{"formula": "zinc-blende AlAs", "sg": "F-43m", "case": "Cu on Al's site, charge -2", "xc": "DFT (PBEsol)", "radial distance R of the 4 nearest As atoms from Cu [Å]": 2.37, "Cu–As stretching force constant for the 4 nearest As neighbors [eV/Å²]": 4.4}